DFT results

When a peroxide defect formed by hole self-trapping (charge state +2) in amorphous In-Ga-Zn-O (In:Ga:Zn = 1:1:2) (in a few-Å radius around a VBM O site, initial first shell: 4 Zn at 1.93, 1.97, 1.98, 2.04 Å) is calculated with r²SCAN (remark: a learned potential made the glass; not checked against measurements, and a related check on crystals missed; a single hole may be bound too weakly; one site in one model), the (+2/+1) charge transition level below the CBM is 1.43 eV and the (+2/+1) charge transition level above the VBM is 0.00 eV. We ran r2SCAN+rVV10 on the band of the scissor of CH2 bonded to C and N (mixed with the antisymmetric deformation of CH3 bonded to N; 2 modes per cell) at the reacting site after the step N-H* + Hf(NEtMe)4 → N-Hf(NEtMe)3* + HNEtMe on β-Si3N4(0001) with 6.0 NH2 and 6.0 NH per nm² (1.5 nm² cell) (remark: not checked against measurements; the product may have lower forms) and found that its out-of-plane IR intensity per cell is 0.7 km/mol. We ran transition-state theory on optB88-vdW//r2SCAN+rVV10 on MoCl5 adsorbed on a full inhibitor layer of aniline (bound by aniline + OH* → C6H6N* + H2O; 2.3 per nm²), less one molecule per cell, on hydroxylated m-ZrO$_{2}$(-111) slab carrying 4.5 bridging OH per nm² (lateral cell area 1.33 nm², under 10 Pa of gas) (remark: not checked against measurements; with estimated vibrations) and found that its log10 of the equilibrium site occupancy (fraction of sites) by the intact molecule at 400 °C, neglecting reactions is 0.0. When wurtzite-structure ZnO with 4.17% of its cation sites occupied by Ca (0 GPa, Zn$_{46}$Ca$_{2}$O$_{48}$ quasirandom supercell, single configuration) is calculated with r²SCAN (remark: not checked against measurements), the thickness-mode electromechanical coupling coefficient kt² is 9.1 %. We ran B2GP-PLYP-D3(BJ)//ωB97X-D3(BJ) on the process SiF$_{2}$ClBr(g) + e⁻ → SiF$_{2}$Cl(g) + Br⁺(g) + 2e⁻ (remark: not checked against measurements) and found that its 0 K thermochemical threshold energy is 15.75 eV. We ran HSE06 on r2SCAN+rVV10 geometries on polar orthorhombic ZrO$_{2}$ (space group 29) with a cation-site Ge fraction of 6.25% (epitaxial constraint: polar phase (001), biaxial strain +1%, orientation of lowest energy for this phase, 1 SQS, Zr$_{30}$Ge$_{2}$O$_{64}$) (remark: not checked against measurements) and found that its energy above the polar Pca2_1 film is -4.7 meV per formula unit. We ran ωB97X-D3(BJ) on gaseous Ir(acac) (name: (acetylacetonato)iridium) and found that its zero-point energy E$_{ZP}$ is 3.106 eV. We ran ωB97M-V//ωB97X-D3(BJ) on the gas-phase dissociative electron attachment e⁻ + SnMeF2 → SnF2⁻ + CH3 (remark: not checked against measurements) and found that its 0 K thermochemical threshold energy is -0.31 eV. We ran r2SCAN-D4//ωB97X-D3(BJ) on the gas-phase dissociative electron attachment e⁻ + NEtMe2 → (CH3)2NCHCH3⁻ + H (parent molecule: ethyldimethylamine) (remark: not checked against measurements) and found that its 0 K thermochemical threshold energy is 4.07 eV. We ran r²SCAN on H hopping between interstitial positions in cuprite Cu$_{2}$O (path: the lowest for long-range travel, charge +1) (remark: not checked against measurements) and found that its activation energy for migration under hydrostatic strain, volume change -1.5% is 0.291 eV, its activation energy for migration under hydrostatic strain, volume change +1.5% is 0.257 eV, its diffusion barrier with -2% equibiaxial strain applied in the (001) plane (most favourable orientation) is 0.321 eV, its diffusion barrier with +2% equibiaxial strain applied in the (001) plane (most favourable orientation) is 0.266 eV, its minimum hopping barrier among orientations at ε = -1% under uniaxial stress σ ∥ [110] is 0.275 eV and its minimum hopping barrier among orientations at ε = +1% under uniaxial stress σ ∥ [110] is 0.271 eV. We ran ωB97X-D3(BJ) on gaseous Ir(allyl)2⁺ (singlet, cation of: bis(allyl)iridium) and found that its minimum Ir–C distance between central atom and ligand is 2.053 Å, its maximum Ir–C distance (central atom to ligand) is 2.176 Å and its allyl-Ir-allyl angle is 139 degrees. We ran scalar-relativistic PBE0 on an isolated pair of neutral B and S atoms (lowest electronic state found, relative to the separate atoms) (remark: not checked against measurements) and found that its pair interaction energy at an interatomic distance of 1.3 Å is -2.452 eV and its pair interaction energy at an interatomic distance of 1.4 Å is -4.652 eV.